Computed values

| crystal | space group | functional | result |
|---|---|---|---|
| Rh3Sn2Sb | P-62m | DFT-r2SCAN | shear modulus G 58.8 GPa; modulus of elasticity 155 GPa |
| In11S16 | R-3m | anisotropic Eliashberg theory in r²SCAN | anisotropic Migdal–Eliashberg critical temperature Tc calculated with r²SCAN 1.0 K |